DFT results

Q: What does rev-vdW-DF2 give for a 2-atom Al cluster on the bare, p(2×2)-reconstructed Ge(100) surface with buckled dimers (lowest form found, unreacted with the surface) (remark: the same calculation in r2SCAN+rVV10 missed its lab check; may include a change of the surface itself)?
A: The binding energy per atom against isolated adatoms (positive if bound) is 0.63 eV, the energy to detach one atom as an isolated adatom is 1.26 eV, the energy per atom relative to the bulk metal is 0.09 eV and the binding energy per atom against free atoms (positive if bound) is 3.26 eV.

Q: What does HSE06 on r2SCAN geometries give for an O atom (of a hydroxyl; neighbours Zn at 2.05 Å (which has 3 O), In at 2.14 Å (5 O); H at 0.973 Å; 0.97 Å from the defect) at interstitial H (charge -1; as a hydroxyl; nearest metals Zn at 2.6 Å, In at 2.8 Å, Ga at 2.9 Å, Ga at 2.9 Å and In at 3.1 Å) in low-density amorphous InGaZnO4 (5.53 g/cm³) (remark: such values missed their lab check; a learned potential made the glass; it may ionize in a larger cell; metals trap two of the electrons, and in HSE06 such forms are almost never as stable as charge +1)?
A: The quadrupole coupling C_Q of ¹⁷O is -6.03 MHz and the field-gradient asymmetry η is 0.67.

Q: What does LAK + Boltzmann transport give for bcc Mo(211) with 8.2 N atoms per nm², deposited at random and annealed (mean of 2 samples, 146 Å² surface cell) (remark: the same calculation in r2SCAN missed its lab check)?
A: The diffuseness 1 - p of electron scattering (share of drift momentum lost, 0 if specular) is 0.756, the added resistivity times thickness per surface of a thick film (averaged over current directions) is 8.97 μΩ cm nm, the added resistivity times thickness per surface of a thick film (current along [1-1-1]) is 7.90 μΩ cm nm and the added resistivity times thickness per surface of a thick film (current along [01-1]) is 10.03 μΩ cm nm.

Task: estimate the r2SCAN+rVV10 result for methyl alcohol adsorbed on a bare (110)-oriented RuO2 substrate (coverage 0.85 per nm², intact) (remark: the slab's magnetism is unchecked; the slab's magnetism is probably much exaggerated).
Answer: net Bader charge on the adsorbate 0.12 e, work function change on adsorption -0.50 eV and magnitude of the adsorbate's Hirshfeld spin moment 0.01 μB

Q: What does r2SCAN ΔSCF on r2SCAN+rVV10 geometries give for a Cl atom (in C2H5Cl3Mo; bonded to Mo; one of 2 alike) of the adsorbed product of the step O-MoCl4* + BEt3 → O-MoEtCl3* + BEt2Cl (earlier: MoCl5 binds at O-H and loses Cl as HCl) on α-cristobalite SiO2(101) with 4.9 single silanols per nm² (coverage 0.61 per nm²) (remark: its lab check passed, but had no case like this; the product may have lower forms)?
A: The core-level Cl 2p3/2 binding energy (from the vacuum level of the adsorbate-free surface, calibrated to one measured line) is 204.78 eV.

Task: estimate the DFT-HSE06 result for Ti on Hf's site near the interface of amorphous HfO2 on amorphous SiO2 (0.4 Å into the amorphous HfO2 from interface 2, at a site bonded to 7 O) (remark: one site in one model; includes a wider rearrangement of the stack; not converged with the cell's size; this method missed its lab check).
Answer: effective correlation energy U (charge -2) -0.02 eV and effective correlation energy U (charge -3) 0.54 eV

Q: What does DFT (LDA) give for polar orthorhombic HfO2 (space group 29) with cation-site Al at 6.25% and compensating O vacancies on 1.56% of the O sublattice ((001) film at -2% biaxial strain, one quasi-random Hf30Al2O63 cell, single domain, axis 1 the long one and 3 along the polarization as counted from fluorite) (remark: not checked against measurements)?
A: The piezoelectric constant d33,f of a clamped film (along its normal) is -0.93 pm/V.

Q: What does transition-state theory on rev-vdW-DF2//r2SCAN+rVV10 give for the reaction CoCp2 → Co(C5H5)* + C5H5* (CoCp2 = bis(cyclopentadienyl)cobalt) at a full inhibitor layer of aniline (bound by aniline → C6H6N* + ½ H2; 5.4 per nm²), less one molecule per cell, on clean Cu(111) (1.48 nm² cell, gas at 10 Pa) (remark: not checked against measurements; a surface atom is drawn up, over an unknown barrier; from a constrained structure, not a true saddle; with estimated vibrations)?
A: The log10 of the rate constant of the reaction from the adsorbed state in s⁻¹ (250 °C) is -27.3.